DFT results

formula	space group	system	method	result
AlV2	I4/mmm	-	DFT-PBEsol	electronic density of states near the Fermi level (within about 0.2 eV) 0.903 states/eV per atom; mean Fermi speed 2.866 10⁵ m/s; Hill-averaged shear modulus G_H 97.30 GPa; polycrystalline Young's modulus (Hill) 242.6 GPa; C11 253.4 GPa; C12 139.3 GPa
Sc2O2ClI	P4mm	-	DFT-r2SCAN	orientationally averaged effective hole mass (harmonic average) 0.576 m₀
AlCr2B	P6_3/mmc	-0.8% uniaxial strain along [11-20]	SevenNet-0 (machine-learned potential)	lowest ω_opt(Γ) (< 0 if imaginary) 73.22 cm⁻¹
Al2Te4Se	I4/m	-	PET-OMAD-S (machine-learned potential)	E_f -0.3 eV/atom
Cd4SeO3	P-43m	-	M06-SX	theoretical VBM–CBM gap 0.5 eV
LaYCu2	Amm2	-	DFT-PBEsol	E_f -0.2 eV/atom
W2Ir3Zn	P4/mmm	-	DFT-r2SCAN	atomic volume 14 Å³ per atom
Co2TaTiSi2	Amm2	-2.4% biaxial strain in the (010) plane	rev-vdW-DF2	electronic density of states near the Fermi level (within about 0.2 eV) 0.846 states/eV per atom; energy relative to the unstrained structure 5.246 meV atom⁻¹; mean in-plane normal stress in the tension-positive convention -2.087 GPa